Calculated properties

| compound | space group | system | method | isotropic part of the nitrogen-14 hyperfine tensor [MHz] | ¹⁴N anisotropic hyperfine constant b (A∥ = a + 2b) [MHz] | CQ(¹⁴N) [MHz] | asymmetry parameter η | local spin population from Voronoi analysis [electrons] | spin-up minus spin-down s occupation in the atom's PAW sphere [electrons] |
|---|---|---|---|---|---|---|---|---|---|
| 2H-AlN | - | cobalt atom occupying an aluminum lattice site, charge +1, spin 5/2, about C3v symmetry, nucleus: N with 4 Al at 1.89 Å, 4.74 Å from the atom with the most spin, mean of 9 alike | HSE06 | 0.28 | 0.20 | 0.13 | 0.24 | 0.013 | 0.001 |
| h-BN | P63/mmc | Mg on B's site next to Si on B's site, at the measured lattice, charge +1, spin 1/2, about C1 symmetry, nucleus: N with 1 B at 1.39 Å, 1 Si at 1.63 Å and 1 Mg at 1.97 Å, 2.6 Å from the atom with the most spin | HSE06 | 25.3 | 5.82 | -1.27 | 0.73 | 0.110 | 0.010 |